An O atom (bonded to 1 In, 1 Ga and 1 Zn; 3.60 Å from the defect) at an O vacancy (charge +2; the missing O was bonded to 1 In, 2 Ga and 1 Zn; nearest metals Ga at 2.3 Å, In at 2.4 Å, Ga at 2.5 Å, Ga at 2.8 Å and Zn at 2.9 Å) in InGaZnO4 in the amorphous phase was studied in HSE06 on r²SCAN geometries (remark: such values missed their lab check; a learned potential made the glass), where its nuclear quadrupole coupling constant C_Q of ¹⁷O equals 4.88 MHz.